Calculated properties

We ran PBE+D3(BJ) on ordered W0.5Mo0.5Te2 in Pmn2_1 and found that its volume is 24.5 Å³ per atom.
We ran DFT (PBEsol) on wurtzite CdTe and found that its lattice constant a is 4.592 Å, its lattice constant c is 7.530 Å, its density is 5.797 g/cm³, its mean distance to the nearest neighbour is 2.815 Å and its shortest distance between two atoms is 2.815 Å. Experiment gives CdTe (P63mc) a = 4.57, c = 7.47 Å (hexagonal) and a density of 5.9 g/cm³ (wurtzite, 300 K).
We ran DFT (PBEsol) on hexagonal close-packed Al and found that its lattice constant a is 2.841 Å and its lattice constant c is 4.671 Å.
We ran revPBE on a neutral Cl-on-Sn antisite defect (ClSn) in vacancy-ordered double perovskite Cl6Rb2Sn (supercell of 36 atoms) and found that its net spin moment of the cell is 1 μB and its largest spin moment on one atom is 0.290 μB.
When ordered Mg0.5Cd0.5 in P3m1 (at a (0001) biaxial strain of +1.5%) is calculated with DFT (PBE), the density of states within about 0.4 eV of the Fermi level is 0.375 states/eV per atom.
When NNb (110) in I4_1md (5.1-Å-thick slab) is calculated with DFT (PBE), the ionization energy is 3.00 eV.
When In2Ga2PAs2Sb in Pm is calculated with DFT (PBE), the energy of mixing from Ga4PAs2Sb and In4PAs2Sb in the Pm structure is 17.88 meV/atom.
When HfO4V (010) in Cmmm (9.9-Å-thick slab) is calculated with r2SCAN meta-GGA, the work function is 5.14 eV.
When a thin film exposing the (111) face of W (~7 Å thick, outermost W replaced by Fe) is calculated with DFT (PBE), the mean distance to the nearest neighbour is 2.552 Å, the height between the outermost atoms is 5.720 Å and the distance from a replaced site to the nearest atom of the rest of the film is 2.433 Å.
We ran r2SCAN meta-GGA on AsCuNa in P6_3/mmc and found that its lattice constant a is 3.984 Å and its lattice constant c is 8.896 Å.
When Ge6Hf5Ni3Pt3Zr in Pmm2 is calculated with DFT (PBEsol), the density is 11.38 g/cm³, the mean distance to the nearest neighbour is 2.569 Å, the lattice constant a is 4.199 Å, the lattice constant b is 4.200 Å, the lattice constant c is 18.05 Å and the mean distance from Zr to its 4 nearest neighbours is 2.544 Å.
We ran DFT (PBE) on AlCo (100) in Pmmn (9.4-Å-thick slab) and found that its density of states within about 0.2 eV of the Fermi level is 0.983 states/eV per atom, its spin polarisation near the Fermi level is -22.72 % and its largest spin moment on one atom is 1.029 μB.
We ran DFT (PBE) on a neutral C interstitial in WRuN2 in P3m1 (32-atom cell) and found that its density of states within about 0.4 eV of the Fermi level is 0.477 states/eV per atom.
When LiS2Sb in C2/c is calculated with DFT (PBE) (remark: doubtful: it includes the strain energy of another functional's geometry), the formation energy is -0.67 eV per atom.
We ran PET-OMAD-S (machine-learned potential) on RhRu3 in Pm-3m and found that its formation energy is 0.10 eV per atom.
We ran DFT-LDA on AlAs (110) (18.2-Å-thick slab) (remark: doubtful: it includes the strain energy of another functional's geometry) and found that its surface energy is 0.90 J/m².